Simulation summary

DFT-r2SCAN gives Mn3Pt12Sb (P4/mmm) an electric field gradient V$_{zz}$ at Sb of 5.09 ×10²¹ V/m², an asymmetry parameter of the electric field gradient at Sb of 0.00, a Sb quadrupolar coupling constant C$_{Q}$ (absolute value) of 66.9 MHz and a highest zero-field quadrupole resonance frequency of the Sb nuclei of 20.1 MHz. DFT-r2SCAN gives HfAu5 (C2/m) a Re(ε) at 633 nm of 0.82 and an ε$_{2}$ at 633 nm of 15.